Computed values

A15 V3Al, As incorporated on the Al sublattice, substituted fraction x = 1/8 / PBEsol / D(E) averaged from about 0.4 eV below to about 0.4 eV above E_F: 1.413 states/eV per atom / total spin magnetic moment of the cell: 0.000 μ_B / highest spin moment of any atom: 0.000 μ_B
monoclinic Sc5As4Se (space group C2/m, no. 12) / optPBE-vdW / D(E) averaged from about 0.4 eV below to about 0.4 eV above E_F: 0.246 states/eV per atom
orthorhombic Y7Pt2Se2 (space group Imm2, no. 44), neutral Pt-site vacancy, 33 atoms per supercell / HISS / D(E) averaged from about 0.4 eV below to about 0.4 eV above E_F: 0.593 states/eV per atom
orthorhombic Ca4Pd4As3P (space group Fmm2, no. 42) / SOGGA / D(E) averaged from about 0.4 eV below to about 0.4 eV above E_F: 0.454 states/eV per atom
A15 V3Co, Ca incorporated on the vanadium sublattice, substituted fraction x = 1/24 / r²SCAN / D(E) averaged from about 0.4 eV below to about 0.4 eV above E_F: 0.882 states/eV per atom
rhombohedral Y2Hf3Zn2 (space group R3m, no. 160), In incorporated on the Zn sublattice (next to 4 Hf, 4 Y and 3 Zn), substituted fraction x = 1/8 / r²SCAN+D3(BJ)-ATM+SOC / D(E) averaged from about 0.4 eV below to about 0.4 eV above E_F: 0.673 states/eV per atom
tetragonal V10MnCuSi4 (space group I-42m, no. 121) / AM05 (remark: doubtful: the average over energy may be far from the value at the Fermi level itself, and can even change the other way) / D(E) averaged from about 0.4 eV below to about 0.4 eV above E_F: 0.768 states/eV per atom
orthorhombic CaZnIn (space group Pnma, no. 62), neutral In antisite on the Zn site, 24 atoms per supercell / r²SCAN / D(E) averaged from about 0.4 eV below to about 0.4 eV above E_F: 0.364 states/eV per atom
full-Heusler Co2MnGa, Ge incorporated on the Ga sublattice, substituted fraction x = 1/8 / LDA / D(E) averaged from about 0.4 eV below to about 0.4 eV above E_F: 0.636 states/eV per atom / spin polarization near the Fermi level: 65.11 % / total spin magnetic moment of the cell: 33.26 μ_B / highest spin moment of any atom: 2.639 μ_B
Nb9Mo7 (space group Pm-3m), Pb substituting for Mo (site 2 of 3), 1 in 14 / rev-vdW-DF2 / D(E) averaged from about 0.4 eV below to about 0.4 eV above E_F: 0.725 states/eV per atom
tetragonal SrScAs (space group P4/nmm, no. 129), neutral As-site vacancy, 48 atoms per supercell / TM / D(E) averaged from about 0.4 eV below to about 0.4 eV above E_F: 0.937 states/eV per atom
tetragonal Ba2CuZnO4 (space group P4/mmm, no. 123) / LDA / D(E) averaged from about 0.4 eV below to about 0.4 eV above E_F: 0.107 states/eV per atom
rhombohedral Ta2W3S9Se (space group R3m, no. 160) / HSE06 / D(E) averaged from about 0.4 eV below to about 0.4 eV above E_F: 0.233 states/eV per atom
TiMo3Si2C6 (space group P3m1), B substituting for C (site 5 of 6), 1 in 24 / r²SCAN+SOC (remark: doubtful: the cells may differ in a second way, such as a distortion that only some of them made, so their differences needn't come from the stated change) / D(E) averaged from about 0.4 eV below to about 0.4 eV above E_F: 0.398 states/eV per atom
Zr5Si3N (space group P63/mcm), Nb substituting for Zr (8-fold site), 1 in 20 / optB88-vdW / D(E) averaged from about 0.4 eV below to about 0.4 eV above E_F: 0.413 states/eV per atom
monoclinic HfAu6In (space group C2/m, no. 12), neutral Au antisite on the In site, 32 atoms per supercell / r²SCAN / D(E) averaged from about 0.4 eV below to about 0.4 eV above E_F: 0.289 states/eV per atom
Ca8BiSb5 (space group I-4), neutral Ca interstitial, 28-atom cell / LDA / D(E) averaged from about 0.4 eV below to about 0.4 eV above E_F: 0.442 states/eV per atom
NbWCr2 (space group P4/mmm), neutral Cr vacancy, 32-atom cell / r²SCAN / D(E) averaged from about 0.4 eV below to about 0.4 eV above E_F: 0.705 states/eV per atom
cubic Ta3Mo (space group Fm-3m, no. 225), neutral Ta antisite on the Mo site, 32 atoms per supercell / OFR2 / D(E) averaged from about 0.4 eV below to about 0.4 eV above E_F: 1.110 states/eV per atom
trigonal Nb2Pt3S8Se2 (space group P-3m1, no. 164), Bi incorporated on the Se sublattice, substituted fraction x = 1/6 / HISS / D(E) averaged from about 0.4 eV below to about 0.4 eV above E_F: 0.273 states/eV per atom
monoclinic PdNb2S4Se2 (space group C2/m, no. 12), Au incorporated on the Pd sublattice, substituted fraction x = 1/5 / r²SCAN / D(E) averaged from about 0.4 eV below to about 0.4 eV above E_F: 0.181 states/eV per atom
trigonal MgScGa (space group P31m, no. 157), neutral Sc-site vacancy, 27 atoms per supercell / LDA / D(E) averaged from about 0.4 eV below to about 0.4 eV above E_F: 0.525 states/eV per atom
orthorhombic WP2, Ag incorporated on the W sublattice, x_Ag = 12.5% / HSE06 / D(E) averaged from about 0.4 eV below to about 0.4 eV above E_F: 0.167 states/eV per atom
NbSnPt2S8 (space group C2/m), neutral Sn-on-Pt antisite, 24-atom cell / r²SCAN (remark: doubtful: the cells may differ in a second way, such as a distortion that only some of them made, so their differences needn't come from the stated change) / D(E) averaged from about 0.4 eV below to about 0.4 eV above E_F: 0.191 states/eV per atom